Calculated properties

orthorhombic Cu<sub>11</sub>Ga<sub>3</sub> intermetallic (Amm2) / r2SCAN / magnetic moment: 0.00 μB/atom
cubic TiV<sub>2</sub>O<sub>4</sub> (titanium vanadium oxide) (Fd-3m), (100) surface / r2SCAN+U / E<sub>ads</sub>(CO) on a metal or metalloid ion: -1.31 eV
monoclinic Ra<sub>8</sub>In<sub>8</sub>O<sub>19</sub> (radium indium oxide) (Cm) / the study of doping limits (r2SCAN, against HSE06's band edges) / n-type doping limit below the conduction band minimum: 0.22 eV / E<sub>F</sub> − E<sub>V</sub> at the p-type doping limit: 1.30 eV
trigonal Ga<sub>2</sub>Se<sub>3</sub> (gallium selenide) (P-3m1), (11-22) surface / r2SCAN+rVV10 (remark: perhaps lowered by a distortion) / surface energy γ: 0.21 J/m²
orthorhombic La<sub>3</sub>HgO<sub>2</sub> (lanthanum mercury oxide) (Immm), neutral missing O atom, O-rich / r2SCAN / formation energy E<sub>f</sub>: 6.49 eV
triclinic Sr<sub>5</sub>Bi<sub>3</sub>O<sub>12</sub> (strontium bismuth oxide) (P-1), (1-12) surface / r2SCAN / surface energy γ: 0.89 J/m²
orthorhombic Sc<sub>4</sub>Ni<sub>3</sub>Si (scandium nickel silicide) (Pmm2) / r2SCAN / modulus of rigidity (G): 29 GPa / E: 79 GPa
trigonal Hf<sub>2</sub>(CN<sub>2</sub>)N<sub>2</sub> (P-3m1) / HSE06 / theoretical smallest direct gap: 3.87 eV / theoretical fundamental gap including spin–orbit effects: 3.54 eV
tetragonal Nb<sub>4</sub>CuSi (niobium copper silicide) (P4/mcc), (102) surface / r2SCAN / vacuum work function: 3.76 eV
rhombohedral Hf<sub>3</sub>Fe<sub>8</sub>Al intermetallic (R3m) / r2SCAN / heat of formation: -0.23 eV/atom
LiNbO3-type ZnTiO<sub>3</sub> (R3c) / r2SCAN / r2SCAN electronic dielectric constant: 5.52
cubic V<sub>2</sub>WMo intermetallic (F-43m), (210) surface / r2SCAN / vacuum work function: 4.13 eV
La2MgRu2 (C2/c), (101) surface / r2SCAN / surface energy γ: 0.91 J/m²
triclinic CaRuO<sub>4</sub> (calcium ruthenium oxide) (P-1), (001) surface / r2SCAN / IP: 5.92 eV
Ho4Tl5 (P63/mcm), (10-11) surface / r2SCAN / surface energy γ: 0.89 J/m²
tetragonal Ti<sub>4</sub>CuGa<sub>5</sub> intermetallic (P4/m) / r2SCAN / mass density: 6.65 g cm⁻³ / energy relative to competing phases: 25 meV per atom / E<sub>coh</sub> per atom: 4.13 eV/atom / DOS(E<sub>F</sub>): 0.59 per eV per atom